Computed values

Calculations on Mo5WSi2 (space group P-4m2, #115) with DFT-HSE06 yield a theoretical VBM–CBM gap of 0.00 eV.